hexagonal Ir₆CrTi (P6̄m2), Au_Ir (site 2 of 2), sublattice concentration 1/18 by HSE06 → energy of substitution 1.64 eV
orthorhombic Ga₂AsSb (Pmn2₁), Al_Ga (site 3 of 4), sublattice concentration 1/16 by vdW-DF2 (remark: doubtful: it includes the strain energy of another functional's geometry) → energy of substitution -0.57 eV
monoclinic K₂HTiF₇ (P2₁/m), Bi_Ti, sublattice concentration 1/4 by BEEF-vdW (remark: doubtful: it includes the strain energy of another functional's geometry) → energy of substitution 7.29 eV
Mg2AgInSe4 (I-42m), Ga substituting for In, 1 in 5 by LDA (remark: doubtful: it includes the strain energy of another functional's geometry) → energy of substitution -0.14 eV
Cd2Zn2S3Te (R3m), Se substituting for Te, 1 in 4 by PET-OMat-S (machine-learned potential) → energy of substitution -0.67 eV
orthorhombic Mo₃W₃Ta₂ (Pmm2), Ti_Mo (next to 4 Mo, 2 Ta and 2 W), sublattice concentration 1/12 by PET-MAD-S 1.6 (machine-learned potential) → energy of substitution -0.41 eV
cubic ZnNb₃ (Pm3̄n), Hg_Zn, sublattice concentration 1/8 by PBEsol → energy of substitution 0.13 eV
stannite-type ZnCu₂GeS₄, C_Zn, sublattice concentration 1/5 by MS0 (remark: doubtful: it includes the strain energy of another functional's geometry) → energy of substitution 6.72 eV
hexagonal Ru₂ZrBa₃O₉ (P6₃/mmc), Pb_Ru, sublattice concentration 1/4 by r²SCAN → energy of substitution 1.70 eV
tetragonal ZnScY₂ (P4mm), Ca_Y (next to 1 Sc, 8 Y and 4 Zn), sublattice concentration 1/16 by r²SCAN → energy of substitution 0.33 eV
orthorhombic PtZrSi₂ (Cmcm), Ga_Si (3-fold site), sublattice concentration 1/36 by SevenNet-l3i5 (machine-learned potential) → energy of substitution 0.25 eV
MoPt9In2 (P4/mmm), Zn substituting for Pt (site 3 of 4), 1 in 18 by r2SCAN+SOC → energy of substitution -0.01 eV
BaCaMnTe3 (Cmcm), As substituting for Te (6-fold site), 1 in 18 by r2SCAN+rVV10 (remark: not the ground state; doubtful: it includes the strain energy of another functional's geometry) → energy of substitution 1.32 eV
orthorhombic Ta₅Si₃ (Fmmm), Pd_Si (9-fold site), sublattice concentration 1/12 by r²SCAN → energy of substitution 1.55 eV
Mg9Si5 (P63/m), Al substituting for Si (site 2 of 3), 1 in 10 by PET-MAD-S 1.6 (machine-learned potential) → energy of substitution 0.68 eV
tetragonal ZrO₂ (P4₂/nmc), Sn_Zr, sublattice concentration 1/16 by MACE-MPA-0 (machine-learned potential) → energy of substitution 5.29 eV